DFT results

r²SCAN on HSE06 geometries gives a pair made of substitutional Sc on the Zr site and substitutional Nb on the Zr site in m-zirconia (charge +1, spin 1/2, about C1 symmetry, nucleus: Zr with 7 O at 2.06 to 2.26 Å, 2.26 Å from the atom with the most spin) (remark: a lower, rearranged state exists; the isotropic part is numerically unsure by about 3 MHz; the isotropic part lacks core polarization; in a test radical the isotropic part was over 25% off the all-electron value) an isotropic component of the ⁹¹Zr hyperfine tensor of 8.78 MHz.